Formula & Symmetry & Functional & Remark & Charge neutrality level (CNL) measured from the top of the valence band [eV] \\
\hline
MgGa$_{2}$SiN$_{4}$ & No. 31 & an estimate of the branch point (r2SCAN) & - & 2.44 \\
Cd$_{2}$NiTeO$_{6}$ & No. 14 & an estimate of the branch point (r2SCAN+rVV10) & by a rule for s and p bands & 2.07 \\
ilmenite-type MnGeO3 & R-3 & an estimate of the branch point (r2SCAN+U+rVV10) & by a rule for s and p bands & 1.52 \\
BaY$_{2}$NiO$_{5}$ & No. 71 & an estimate of the branch point (r2SCAN+U+rVV10) & by a rule for s and p bands & 1.57 \\